| Crystal | Space group | System | Theory | Remark | Equilibrium activation energy of diffusion by Al vacancies, from its most stable site (Rh-rich) [eV] | Equilibrium activation energy of diffusion by Al vacancies, from its most stable site (Al-rich) [eV] |
|---|---|---|---|---|---|---|
| rhodium aluminide | Pm-3m | solute Fe atoms, rich limits from the elemental reference phases or the onset of spontaneous vacancy formation, neglecting secondary compound phases | DFT-r2SCAN | this method missed its lab check | 2.60 | 5.99 |